Calculated properties

[PBE] ordered Zr0.25Hf0.75Si (Pm, #6), +2.4% biaxial strain in the (001) plane: maximum first-shell Zr–neighbour separation r_max = 2.904 Å, ε⊥ (normal to the (001) plane) = -1.873 %